MnIn$_2$O$_4$ (Fd$\bar{3}$m) | AM05+U | net spin moment: 0.00 μB per atom